First-principles data

With GGA-PBE, we obtain for rhombohedral sodium hydroxide [R-3, rhombohedral] a calculated E_g^dir of 2.90 eV.

Calculations on trigonal BaMg5Sb4 [P-3m1, trigonal] with r²SCAN yield a theoretical density of 4.22 g/cc, an E_hull (compound itself excluded from the hull) of 19 meV atom⁻¹ and a cohesive energy of the solid of 2.80 eV atom⁻¹.

With r²SCAN+D4, we obtain for tetragonal ThZnAsN [P4/nmm, tetragonal] a theoretical density of 8.59 g/cc and an E_hull (compound itself excluded from the hull) of -173 meV atom⁻¹.

With r²SCAN+rVV10, we obtain for monoclinic PdB2S4 [C2/m, monoclinic] a formation energy from the elements of -0.41 eV atom⁻¹.

With r²SCAN, we obtain for trigonal NaNi2S2 [P-3m1, trigonal] a theoretical density of 4.26 g/cc, an E_hull (compound itself excluded from the hull) of 32 meV atom⁻¹, a cohesive energy of the solid of 3.93 eV atom⁻¹ and an electronic density of states at the Fermi level N(E_F) of 0.56 per eV per atom.

With r²SCAN, we obtain for cubic GdAgIn6 [Fm-3m, cubic] a V/N of 24.4 Å3/atom.

With r²SCAN+rVV10, we obtain for trigonal AgPdTe2 [P-3m1, trigonal] an incompressibility of 86 GPa.

Calculations on tetragonal Rb4Sn9 [I4mm, tetragonal] with r²SCAN yield a formation energy from the elements of -0.26 eV atom⁻¹.

With HSE, we obtain for SrAc2S4 [Cmcm] a calculated E_g of 2.75 eV.

Calculations on orthorhombic CaNi2O4 [Imma, orthorhombic] with r²SCAN+U yield a formation energy from the elements of -1.60 eV atom⁻¹.

With r²SCAN+rVV10, we obtain for tetragonal RbAlGe3O8 [P42/m, tetragonal] a theoretical density of 5.57 g/cc, an E_hull (compound itself excluded from the hull) of -21 meV atom⁻¹ and a cohesive energy of the solid of 5.29 eV atom⁻¹.

With r²SCAN+D3, we obtain for monoclinic Cd2(OH)4·3H2O [C2, monoclinic] a theoretical density of 3.53 g/cc and an E_hull (compound itself excluded from the hull) of 13 meV atom⁻¹.